Calculated properties

Pd3PtMg2 (Cmmm, No. 65), (0 1 0) facet, 18.2-Å-thick slab / HSE06 hybrid DFT (remark: doubtful: it includes the strain energy of another functional's geometry) / E_surf 1.34 J/m2
MgRbSbBr6 (P312, No. 149), (11-20) facet, 14.1-Å-thick slab / DFT (PBEsol) / E_surf 0.15 J/m2
zircon-type yttrium chromate(V), (1 1 0) facet, 5.0-Å-thick slab / BLYP (remark: doubtful: it includes the strain energy of another functional's geometry) / E_surf 0.61 J/m2
RhY2Si2 (P4/mbm, No. 127), (1 0 0) facet, 6.5-Å-thick slab / PET-MAD-S 1.6 (machine-learned potential) / E_surf 1.59 J/m2
GaCo3Sc2 (P6_3/mmc, No. 194), (10-10) facet, 8.6-Å-thick slab / DFT (PBEsol) / E_surf 2.25 J/m2
Ni2Pt2W (C2/m, No. 12), (1 1 0) facet, 9.5-Å-thick slab / SevenNet-0 (machine-learned potential) / E_surf 2.07 J/m2
CdSnGe2O6 (C2/c), (010) surface, 10.0 Å film / r2SCAN meta-GGA (remark: doubtful: it includes the strain energy of another functional's geometry) / E_surf 0.48 J/m2
RhCa2 (I4/mcm, No. 140), (1 0 1) facet, 11.5-Å-thick slab / r2SCAN meta-GGA / E_surf 0.74 J/m2
GaIn4P4Sb (Imm2, No. 44), (1 0 0) facet, 6.3-Å-thick slab / SevenNet-0 (machine-learned potential) / E_surf 0.45 J/m2
InCu2SeS2 (Cc, No. 9), (0 1 0) facet, 5.8-Å-thick slab / DFT-LDA (remark: doubtful: it includes the strain energy of another functional's geometry) / E_surf 0.76 J/m2
B20 chromium monogermanide (P2_13, No. 198), (0 0 1) facet, 4.7-Å-thick slab / DFT (PBEsol) / E_surf 1.42 J/m2
TlAuS2 (P4/mbm, No. 127), (1 0 0) facet, 11.1-Å-thick slab / HSE06 hybrid DFT / E_surf 0.12 J/m2
GdTlTe2 (R-3m), (11-20) surface, 8.8 Å film / r2SCAN meta-GGA / E_surf 0.49 J/m2
Sr2AgZn (Amm2), (010) surface, 9.1 Å film / optB88-vdW (remark: doubtful: it includes the strain energy of another functional's geometry) / E_surf 0.86 J/m2
ordered NbW0.5Mo0.5 (P4/mmm, No. 123), (1 1 0) facet, 9.0-Å-thick slab / BEEF-vdW (remark: doubtful: it includes the strain energy of another functional's geometry) / E_surf 2.76 J/m2
LaPdCuSn2 (P21/m), (010) surface, 11.1 Å film / r2SCAN meta-GGA / E_surf 1.05 J/m2
La5Cu4Zn (P4/mmm), (101) surface, 7.1 Å film / vdW-DF (remark: doubtful: it includes the strain energy of another functional's geometry) / E_surf 1.21 J/m2
GaSc3O (P6_3/mmc, No. 194), (10-10) facet, 15.8-Å-thick slab / HSEsol (remark: doubtful: it includes the strain energy of another functional's geometry) / E_surf 1.38 J/m2
Zn2Pt3 (P4/mmm, No. 123), (1 1 0) facet, 6.0-Å-thick slab / r2SCAN meta-GGA / E_surf 1.83 J/m2
TaNbW6 (Imm2), (010) surface, 9.0 Å film / r2SCAN meta-GGA / E_surf 3.29 J/m2
AgIrMoW (Pmm2, No. 25), (0 1 0) facet, 20.2-Å-thick slab / r2SCAN+SOC / E_surf 2.17 J/m2
Hf2TiO6 (P42/mnm), (001) surface, 9.4 Å film / r2SCAN meta-GGA / E_surf 2.02 J/m2
La2UO6 (P-3m1, No. 164), (11-20) facet, 5.9-Å-thick slab / SevenNet-0 (machine-learned potential) / E_surf 0.54 J/m2
MoV4 (R-3m, No. 166), (0001) facet, 4.3-Å-thick slab / HSE12s (remark: doubtful: it includes the strain energy of another functional's geometry) / E_surf 2.90 J/m2
AuCsSe3 (C2/c, No. 15), (0 0 1) facet, 3.5-Å-thick slab / HSE06 hybrid DFT / E_surf 0.08 J/m2
SnTi2N (P6_3/mmc, No. 194), (11-20) facet, 6.3-Å-thick slab / DFT-LDA (remark: doubtful: it includes the strain energy of another functional's geometry) / E_surf 1.94 J/m2
ordered Ba0.5Sr0.5F (R-3m, No. 166), (11-20) facet, 6.6-Å-thick slab / PET-MAD-S 1.6 (machine-learned potential) / E_surf 0.41 J/m2
B4P2AsSb (R3m, No. 160), (11-20) facet, 8.4-Å-thick slab / PET-OMat-S (machine-learned potential) / E_surf 1.23 J/m2
ScNbO4 (scandium orthoniobate) (C2/m, No. 12), (1 1 0) facet, 11.1-Å-thick slab / r2SCAN+D3(BJ) / E_surf 0.93 J/m2
Rh4VMg3 (P4/mmm, No. 123), (1 1 0) facet, 10.8-Å-thick slab / HSE06 hybrid DFT (remark: doubtful: it includes the strain energy of another functional's geometry) / E_surf 1.64 J/m2
Cr3CN (Cmcm, No. 63), (1 1 0) facet, 5.3-Å-thick slab / PET-OMat-S (machine-learned potential) / E_surf 2.47 J/m2
HfSrB2C2 (P-3m1, No. 164), (11-20) facet, 8.9-Å-thick slab / r2SCAN meta-GGA / E_surf 0.94 J/m2